r2SCAN predicts that Ag4TiTeS3 [Cm, #8] has an ω_max(Γ) of the simulation cell of 404.8 cm-1 and a mixing enthalpy with respect to I-42m Ag4TiTe4 and I-42m Ag4TiS4 of 5.705 meV per atom.
PET-MAD-S 1.6 (machine-learned potential) predicts that Zr2ZnAgIn2 [P-6m2, #187] has an ω_max(Γ) of the simulation cell of 207.4 cm-1.
PBEsol predicts that NiGe2 [Fm-3m, #225] has an ω_max(Γ) of the simulation cell of 238.7 cm-1.
HSE06+D3(BJ) gives CdO [P3221, #154] (in the HgO lattice) an ω_max(Γ) of the simulation cell of 426.6 cm-1.
LDA gives cubic GeTe [Fm-3m] an ω_max(Γ) of the simulation cell of 95.67 cm-1.
r2SCAN+D3(BJ) gives RaAl2Br6 [R3, #146] an ω_max(Γ) of the simulation cell of 457.0 cm-1.
PBEsol predicts that Sr2OsH6 [Fm-3m] has an ω_max(Γ) of the simulation cell of 1896 cm-1.
r2SCAN gives RbAsF4 [C2, #5] an ω_max(Γ) of the simulation cell of 647.1 cm-1.
MACE-MPA-0 (machine-learned potential) predicts that V2W [C2/m, #12] has an ω_max(Γ) of the simulation cell of 280.2 cm-1.
HSE06 gives K4Pd2S5O [Cm, #8] an ω_max(Γ) of the simulation cell of 385.4 cm-1 and a mixing enthalpy with respect to C2/m K2PdO3 and C2/m K2PdS3 of 40.62 meV per atom.
PET-OMat-S (machine-learned potential) predicts that Ag2Sc4BiAsSe4 [C222, #21] has an ω_max(Γ) of the simulation cell of 261.1 cm-1 and a mixing enthalpy with respect to I-4m2 AgSc2AsSe2 and I-4m2 AgSc2BiSe2 of 1.476 meV per atom.
HSE06 predicts that ordered Ba0.25Ca0.75O [Cmmm, #65] has an ω_max(Γ) of the simulation cell of 498.8 cm-1.
PBEsol gives In3GaN2SbAs [Cm, #8] (remark: doubtful: differences from other cells or methods may come from unequal k-meshes, smearings or other settings) an ω_max(Γ) of the simulation cell of 520.8 cm-1.
EAM (force field) predicts that CuAl [Pmma] (remark: doubtful: it relaxed to a cell whose proportions differ from the given one's by over 8%) has an ω_max(Γ) of the simulation cell of 291.2 cm-1.
r2SCAN gives ordered Cs0.2K0.6Rb0.2F [Cm, #8] an ω_max(Γ) of the simulation cell of 257.4 cm-1 and a mixing enthalpy with respect to C2/m CsRb4F5 and C2/m CsK4F5 of 2.240 meV per atom.
r2SCAN predicts that Cs2BaSrF6 [Fm-3m] has an ω_max(Γ) of the simulation cell of 438.8 cm-1.
LDA predicts that ordered Mg0.5Zn0.5O [I-42d, #122] has an ω_max(Γ) of the simulation cell of 570.4 cm-1.
PBEsol gives ZrTi2Pt3GeSi2 [Cm, #8] an ω_max(Γ) of the simulation cell of 350.2 cm-1 and a mixing enthalpy with respect to Imm2 Ti3Pt3GeSi2 and Imm2 Zr3Pt3GeSi2 of 10.87 meV per atom.
r2SCAN+D3(BJ) gives LaZrNO2 [I212121] an ω_max(Γ) of the simulation cell of 823.1 cm-1.
PET-OMAD-S (machine-learned potential) gives PbSn2Te2Se [C2, #5] an ω_max(Γ) of the simulation cell of 123.1 cm-1 and a mixing enthalpy with respect to Immm PbSn2Te3 and Immm PbSn2Se3 of 9.889 meV per atom.
PBEsol predicts that BaCaNiSbO6 [F-43m, #216] has an ω_max(Γ) of the simulation cell of 683.7 cm-1.
r2SCAN+D3(BJ) gives NbV3S10 [Pm, #6] an ω_max(Γ) of the simulation cell of 571.0 cm-1 and a mixing enthalpy with respect to P21/m V2S5 and P21/m Nb2S5 of 11.33 meV per atom.
HSE06 gives ordered LiMg0.5Zn0.25Cd0.25As [I-42m, #121] an ω_max(Γ) of the simulation cell of 387.8 cm-1 and a mixing enthalpy with respect to P-4m2 Li2MgZnAs2 and P-4m2 Li2MgCdAs2 of -0.282 meV per atom.
PBEsol predicts that SbTeS [P-1, #2] has an ω_max(Γ) of the simulation cell of 317.4 cm-1.
HSE06 gives Sr2SnPbO6 [Cm, #8] an ω_max(Γ) of the simulation cell of 673.8 cm-1 and a mixing enthalpy with respect to C2/m SrSnO3 and C2/m SrPbO3 of 2.612 meV per atom.
PET-OMat-S (machine-learned potential) predicts that GdFe2Si2 [I4/mmm, #139] has an ω_max(Γ) of the simulation cell of 408.1 cm-1.
HSE06 predicts that MgSbS2Cl [C2/m, #12] has an ω_max(Γ) of the simulation cell of 356.9 cm-1.
PET-MAD-S 1.6 (machine-learned potential) gives Nb3V2 [Fmmm, #69] an ω_max(Γ) of the simulation cell of 224.8 cm-1.
r2SCAN gives ordered SrAl1.5Ga2.5S7 [P1, #1] an ω_max(Γ) of the simulation cell of 509.2 cm-1 and a mixing enthalpy with respect to C2/c SrGa4S7 and C2/c SrAl4S7 of 0.682 meV per atom.
r2SCAN gives Sc2NbVO7 [Cm] an ω_max(Γ) of the simulation cell of 878.3 cm-1 and a maximum spin magnetic moment on a single atom of 1.459 μB.
PET-OMAD-S (machine-learned potential) gives ordered In0.5Ga0.5As [Cmmm, #65] an ω_max(Γ) of the simulation cell of 255.0 cm-1 and a mixing enthalpy with respect to P42/mnm InAs and P42/mnm GaAs of 10.01 meV per atom.
SevenNet-0 (machine-learned potential) gives CuAlS2 [P3m1] an ω_max(Γ) of the simulation cell of 505.0 cm-1.